DFT results

Task: estimate the PBEsol result for SnNb3Ti5O in C2221.
Answer: bulk modulus 156 GPa

Task: estimate the r²SCAN result for Au7Li in I4/mmm.
Answer: bulk modulus 134 GPa